When Na3Pa2NpSe6 in C2/m, #12 is calculated with r2SCAN+rVV10, the Pa 6d projected DOS at the Fermi level (states/eV per Pa atom) is 0.27, the Pa 5f projected DOS at the Fermi level (states/eV per Pa atom) is 1.08, the Np 6d projected DOS at the Fermi level (states/eV per Np atom) is 0.62, the Np 5f projected DOS at the Fermi level (states/eV per Np atom) is 0.17 and the Se 4p projected DOS at the Fermi level (states/eV per Se atom) is 0.034.

When ZrTiCoPd in P4mm is calculated with r²SCAN, the Zr 4d projected DOS at the Fermi level (states/eV per Zr atom) is 0.90, the Ti 3d projected DOS at the Fermi level (states/eV per Ti atom) is 0.56, the Co 3d projected DOS at the Fermi level (states/eV per Co atom) is 0.23 and the Pd 4d projected DOS at the Fermi level (states/eV per Pd atom) is 0.20.

We ran r²SCAN on Th2Zn17-type Y2Co17 and found that its Y 4d projected DOS at the Fermi level (states/eV per Y atom) is 0.53 and its Co 3d projected DOS at the Fermi level (states/eV per Co atom) is 0.82.

We ran r²SCAN on CeVOTe2 in C2/m, #12 and found that its Ce 5d projected DOS at the Fermi level (states/eV per Ce atom) is 0.058, its Ce 4f projected DOS at the Fermi level (states/eV per Ce atom) is 1.84, its V 3d projected DOS at the Fermi level (states/eV per V atom) is 0.80, its O 2p projected DOS at the Fermi level (states/eV per O atom) is 0.041, its Te 5s projected DOS at the Fermi level (states/eV per Te atom) is 0.007 and its Te 5p projected DOS at the Fermi level (states/eV per Te atom) is 0.22.